DFT results

Compound, Space group, Case, Functional, Remark, Result
clean Ti(0001), -, "O atom (in CO; bonded to C, and to 3 Ti of the surface) of the adsorbed product of the step CoCp(CO)2 → Co(C5H5)(CO)* + CO*, adsorbed at an areal density of 0.84/nm²", PBEsol ΔSCF on r²SCAN+rVV10 geometries, "its lab check passed, but had no case like this; the product may have lower forms", "O 1s binding energy (referenced to the Fermi level, calibrated to one measured line) 532.57 eV"
reactant complex of the gas-phase protolysis Ti(N(CH3)2)2Cl2 + HCOOH → Ti(N(CH3)2)(HCOO)Cl2 + HN(CH3)2, -, 2S+1 = 1, PW6B95-D3(BJ)//ωB97X-D3(BJ), not checked against measurements, ΔH_298 with respect to the isolated reactants -39.1 kJ mol⁻¹
Y-substituted wurtzite Al₀.₆₇Sc₀.₃₃N (16.7% cation-site substitution), -, "(0001) film under +3% biaxial strain, one quasirandom Al₂₄Sc₁₆Y₈N₄₈ supercell, lowest of the unconstrained polarization-reversal paths found, 48 f.u. reversed", r2SCAN meta-GGA, not checked against measurements, ΔEsw (switching barrier) 23.3 meV per formula unit
rutile SnO2, P42/mnm, "vacancy of Sn, net spin 0 μB at charge 0 and 1 μB at charge -1, in a metastable form at charge 0", HSE06 hybrid DFT, the same atoms are lower as another defect; from an extrapolated curve; such values missed their lab check, "relaxation energy in charge state 0, from the equilibrium geometry of charge state -1 1.74 eV; relaxation energy in charge state -1, from the equilibrium geometry of charge state 0 3.75 eV"